Task: estimate the DFT-PBE result for a neutral vacancy on the Li sublattice (V(Li)) (next to 4 Fe and 5 P) in Li4MoFe3P4 (Amm2, no. 38) (24-atom cell, chemical potentials of the pure elements).
Answer: formation energy E_f 1.59 eV

Task: estimate the DFT-PBE result for a neutral vacancy on the O sublattice (V(O)) (next to 2 Zr) in HZO (P-4m2, no. 115) (24-atom cell, chemical potentials of the pure elements).
Answer: formation energy E_f 5.87 eV

Task: estimate the BLYP result for a neutral Ga-on-P antisite (next to 3 Al and 1 Ga) in GaAlNP (P3m1) (under +0.8% of biaxial strain in the (0001) plane, 32-atom cell, from the pure elements) (remark: doubtful: it includes the strain energy of another functional's geometry).
Answer: formation energy E_f 2.57 eV

Task: estimate the LAK result for a neutral P vacancy in Al3PAs2 (P3m1) (under +1.2% of biaxial strain in the (0001) plane ({111} on the underlying cubic axes), 24-atom cell, from the pure elements) (remark: doubtful: it includes the strain energy of another functional's geometry).
Answer: formation energy E_f 4.61 eV

Task: estimate the DFT (LDA) result for a neutral Ge antisite on the Si site (Ge(Si)) in SiGe7 (P3m1, no. 156) (Si-rich environment, 72 atoms per supercell) (remark: doubtful: it includes the strain energy of another functional's geometry).
Answer: formation energy E_f -0.12 eV

Q: What does PET-OMAD-S (machine-learned potential) give for a neutral Ba-on-Hf antisite in BaHfSbBi (R3m) (28-atom cell, from the pure elements)?
A: The formation energy E_f is -0.17 eV.

Task: estimate the r²SCAN+rVV10 result for a neutral vacancy on the Nb sublattice (V(Nb)) (site 2 of 4) in Nb4WCN4 (P3m1, no. 156) (40-atom cell, chemical potentials of the pure elements) (remark: doubtful: it includes the strain energy of another functional's geometry).
Answer: formation energy E_f 4.06 eV

Q: What does DFT-r2SCAN give for a neutral vacancy on the Fe sublattice (V(Fe)) in half-Heusler TaFeSb (24-atom cell, chemical potentials of the pure elements)?
A: The formation energy E_f is 3.02 eV.